Computed values

compound  symmetry  method  remark  energy of mixing from Sc2GeO5 and Ga2GeO5 in the C2/c structure [meV/atom]
Ga2Ge3O15Sc4  Cc, #9  DFT-HSE06  doubtful: it includes the strain energy of another functional's geometry  15.09